First-principles data

* ZnO(0001) (wurtzite, hydroxylated, 5.6 bridging OH/nm²), surface Zn atom (bonded to 3 O, and to F of the adsorbate; 1.5 Å below the adsorbate-free surface's top heavy atom) beside the adsorbed product of the step O-H* + WF6 → O-WF5* + HF, surface coverage 0.92 nm⁻²: r2SCAN ΔSCF on r2SCAN+rVV10 geometries (remark: its lab check passed, but had no case like this; the slab has an unscreened polarization field; the product may have lower forms) final-state (screening) part of the Zn 2p3/2 shift (relative to the substrate's own line) 0.22 eV